Computed values

SiTa4Te4 (space group No. 55), (120)-oriented surface; r2SCAN+rVV10; surface energy: 0.2 J/m²